First-principles data

Formula; Space group; System; Functional; Remark; Result
PtRuScSn; I4̄m2, tetragonal; (100) facet, 10.7 Å film; vdW-DF3-opt1; -; density of states within about 0.2 eV of the Fermi energy 0.524 states/eV per atom
AgAl₂SiSr; Imm2, orthorhombic; (100) facet, 6.3 Å film; HSE06; doubtful; density of states within about 0.2 eV of the Fermi energy 0.435 states/eV per atom
Cu₅Ni; Amm2, orthorhombic; (010) facet, 5.0 Å film; PBEsol; -; density of states within about 0.2 eV of the Fermi energy 0.513 states/eV per atom
CuPt₃; R3̄m, rhombohedral; (101̄0) facet, 4.7 Å film; r2SCAN; -; density of states within about 0.2 eV of the Fermi energy 1.314 states/eV per atom
CaPtSn; P6̄2m, hexagonal; (101̄0) facet, 19.1 Å film; AM05; -; density of states within about 0.2 eV of the Fermi energy 0.458 states/eV per atom
AgPt₄; I4/m, tetragonal; (100) facet, 9.4 Å film; HISS+SOC; -; density of states within about 0.2 eV of the Fermi energy 0.719 states/eV per atom
Bi₄Pt₂Rh; -; thin (001)-oriented layer, about 12 Å thick (on the ordered crystal's own axes), with As for the outermost Bi; PBEsol; -; density of states within about 0.2 eV of the Fermi energy 0.530 states/eV per atom
BaAu2InBi; I-4m2; (100) surface, 4.7 Å film; PBEsol; doubtful; density of states within about 0.2 eV of the Fermi energy 0.706 states/eV per atom
AsFeMn₂; F4̄3m, cubic; (110) facet, 10.0 Å film; LDA; doubtful; "density of states within about 0.2 eV of the Fermi energy 0.862 states/eV per atom; electron spin polarization in an energy window around E_F 51.62 %; maximum site-projected spin moment 2.856 μ_B"
Ir₄Nb₅Pd; P4/mmm, tetragonal; (101) facet, 5.6 Å film; r2SCAN; -; density of states within about 0.2 eV of the Fermi energy 1.083 states/eV per atom
Co₂Ni; -; thin (001)-oriented layer, about 10 Å thick ({100} on the underlying cubic axes), with Fe for the outermost Co; PBEsol; -; "density of states within about 0.2 eV of the Fermi energy 1.026 states/eV per atom; maximum site-projected spin moment 2.924 μ_B"
CaGa₂Pt₂; I4/mmm, tetragonal; -; r2SCAN; -; density of states within about 0.2 eV of the Fermi energy 0.414 states/eV per atom
Co₃Cu₄; I4mm, tetragonal; (100) facet, 3.7 Å film; PBEsol; -; "density of states within about 0.2 eV of the Fermi energy 0.873 states/eV per atom; maximum site-projected spin moment 1.888 μ_B"
GeMoZr; Pnma, orthorhombic; (001) facet, 16.6 Å film; vdW-DF2; -; density of states within about 0.2 eV of the Fermi energy 0.581 states/eV per atom
ordered LaTe₀.₇₅S₀.₂₅; R3̄m, rhombohedral; (112̄0) facet, 10.9 Å film; PBEsol; -; density of states within about 0.2 eV of the Fermi energy 0.795 states/eV per atom
As₂FeNb₆; P6̄2m, hexagonal; (101̄0) facet, 18.3 Å film; r2SCAN-L; -; density of states within about 0.2 eV of the Fermi energy 0.767 states/eV per atom